Within r2SCAN+rVV10 shifted to the HSE06 gap, C15H15ClO6 [#4] is found to have a refractive index at long wavelengths of 1.66, an electronic permittivity of 2.75, a refractive index at 589 nm of 1.68, a birefringence at long wavelengths of 0.157, a birefringence at 589 nm of 0.175 and a Abbe number of 36.

Within r2SCAN shifted to the HSE06 gap, Fr2TlZrOF5 [#107] is found to have a refractive index at long wavelengths of 1.69, an electronic permittivity of 2.87, a refractive index at 589 nm of 1.72, a birefringence at long wavelengths of 0.099, a birefringence at 589 nm of 0.109 and a Abbe number of 41.

Within r2SCAN+rVV10 shifted to the HSE06 gap, K3LiNp2Se6 [#12] is found to have a refractive index at long wavelengths of 2.28, an electronic permittivity of 5.21, a refractive index at 589 nm of 2.48, a birefringence at long wavelengths of 0.176, a birefringence at 589 nm of 0.301 and an onset of direct absorption at 1 per μm of 2.34 eV.

Fr2KTmCl6 [Fm-3m] was studied in r2SCAN+rVV10 shifted to the HSE06 gap (remark: 4f levels left out), where its refractive index at long wavelengths equals 1.67, its electronic permittivity equals 2.78, its refractive index at 589 nm equals 1.69, its Abbe number equals 46, its onset of direct absorption at 1 per μm equals 6.63 eV and its calculated onset above band gap equals 0.20 eV.

Within r2SCAN+rVV10 shifted to the HSE06 gap, BaCa2PbCl8 [#10] is found to have a refractive index at long wavelengths of 1.76, an electronic permittivity of 3.09, a refractive index at 589 nm of 1.79, a birefringence at long wavelengths of 0.032, a birefringence at 589 nm of 0.033 and a Abbe number of 32.

Ca4ErO(BO3)3 [Cm] was studied in r2SCAN shifted to the HSE06 gap, where its refractive index at long wavelengths equals 1.71, its electronic permittivity equals 2.92, its refractive index at 589 nm equals 1.73, its birefringence at long wavelengths equals 0.031, its birefringence at 589 nm equals 0.031 and its Abbe number equals 60.

K2NHS2O7 [#14] was studied in r2SCAN shifted to the HSE06 gap, where its refractive index at long wavelengths equals 1.53, its electronic permittivity equals 2.34, its refractive index at 589 nm equals 1.54, its birefringence at long wavelengths equals 0.047, its birefringence at 589 nm equals 0.049 and its Abbe number equals 76.

Within r2SCAN+rVV10 shifted to the HSE06 gap, K2Se5 [#12] is found to have a refractive index at long wavelengths of 3.00, an electronic permittivity of 9.01, a refractive index at 589 nm of 3.88, a birefringence at long wavelengths of 0.555, a birefringence at 589 nm of 1.511 and an onset of direct absorption at 1 per μm of 1.77 eV.